First-principles data

GeBi₃SbSe₇ (#156), Ge_Se⁰ center (site 7 of 7), 36 atoms/cell; DFT (LDA); calculated gap between filled and empty levels 0.057 eV
BP, Si_B center in a sheet, on 1 of 16 sublattice sites; DFT-PBE; calculated gap between filled and empty levels 0.234 eV
AlGaF6 (R-3), neutral F interstitial, 32-atom cell; PBE0@PBE; calculated gap between filled and empty levels 4.922 eV; largest spin moment on one atom 0.567 μB
TiMo₃S₈ (#187), W_Mo center (site 1 of 2), on 1 of 12 sublattice sites; HSE03; calculated gap between filled and empty levels 0.041 eV